DFT results

Formula & Symmetry & System & Method & Remark & Calculated electronic band gap [eV] & expt. \\
\hline
trigonal Nb6CN2 & P-31c, #163 & - & DFT (LDA) & - & 0.0 & - \\
ordered Sb2Se1.5Te1.25S0.25 & - & nanosheet, +2% biaxial strain in its plane & DFT-PBE & - & 0.5 & - \\
cubic MoCo & Pm-3m, #221 & - & RPBE & - & 0.0 & - \\
tetragonal LiAg2Al & P4/mmm, #123 & P4/mmm order with 33% unlike pairs & PBEsol+D3(BJ) & - & 0.0 & - \\
orthorhombic TbAl4 & Imma, #74 & -3% biaxial strain in the (001) plane, other dimensions held & DFT-PBEsol & - & 0.0 & - \\
rhombohedral Sb2Te3 (antimony telluride) & R-3m, #166 & -1.5% uniaxial strain along [11-20] & hybrid DFT (HSE06) & - & 0.0 & unstrained Sb2Te3 (tetradymite, R-3m): band gap = 0.3 eV (298 K) \\
orthorhombic BaAg2ZrTe4 & Cmm2, #35 & +1% uniaxial strain along [010] & DFT (r2SCAN) & - & 1.6 & - \\
HfPtS4 & P2/m & - & hybrid DFT (HSE06) & - & 1.5 & - \\
tetragonal HfAgGa2 & P4/mmm, #123 & +1.5% biaxial strain in the (001) plane & revTPSS & - & 0.0 & - \\
trigonal ordered SnS1.5Se0.5 & P3m1, #156 & - & DFT (LDA) & - & 0.5 & - \\
natrite (sodium carbonate) & - & - & PBE0@PBE & - & 6.5 & - \\
trigonal ordered Sn0.125Si0.875C & P3m1, #156 & -3% uniaxial strain along [11-20] & GFN1-xTB (tight binding) & - & 1.5 & - \\
rhombohedral ScLaBiFeO6 & R3, #146 & +1.5% uniaxial strain along [0001] & PBE0 & not the ground state & 4.2 & - \\
orthorhombic Ti3Mo3Al4 & Amm2, #38 & +3.38% shear strain between [001] and [100] & DFT-PBEsol & - & 0.0 & - \\
orthorhombic In4P2BiSb & Pmm2, #25 & - & DFT-PBE & - & 0.0 & - \\
monoclinic ordered Ga0.25Al0.75P0.5As0.5 & Pm, #6 & +1.6% uniaxial strain along [001] & GW (G0W0@PBE) & - & 1.9 & - \\
rhombohedral HfSnO4 & R-3m, #166 & - & HSE06@PBE & - & 3.8 & - \\
Ti4AlN3 MAX phase & - & - & TPSS & - & 0.0 & band gap = 0 eV (a metal, no gap) \\
orthorhombic Au2In & Amm2, #38 & +1.5% biaxial strain in the (001) plane & optB88-vdW & - & 0.0 & - \\
trigonal GaScNAs & P3m1, #156 & on the lattice of GaAlNAs & DFT (r2SCAN) & - & 0.0 & - \\
Ga3PAs2 & Imm2 & - & WC & - & 0.8 & - \\
scheelite-type NaO4I & I41/a & at 3 GPa & HSE06@PBE & - & 3.9 & - \\
orthorhombic HfGeO4 (hafnium germanate) & Cmmm, #65 & - & GW (G0W0@PBE) & - & 3.1 & - \\
tetragonal silicon disulfide & - & - & GW (G0W0@PBE) & - & 4.6 & - \\